DFT results

the reaction Ir(CH2CHCH2)3* → Ir(CH2CHCH2)2(CH2CCH2)* + H* on Ir(111) precovered with 3.1 CH2CHCH2 per nm², 1.61 nm² cell by rev-vdW-DF2 (remark: this method missed its lab check on clean surfaces' barriers; it binds differently on the clean surface) => energy of the transition state less that on the clean surface, both relative to the gas 0.78 eV
NH3* dissociation to NH2* + H* on (CH3)3CN/Mo(321) with 3.0 (CH3)3CN species/nm², periodic surface cell of 1.67 square nanometres by RPBE//rev-vdW-DF2 (remark: the layer has a lower arrangement that the search missed; counts from the reactant's rearranged layer; the top may be too high, as its layer is in a higher form than the reactant's; the search may have missed a lower arrangement of the layer; the clean surface's cell may differ in width) => energy of the transition state less that on the clean surface, both relative to the gas 0.92 eV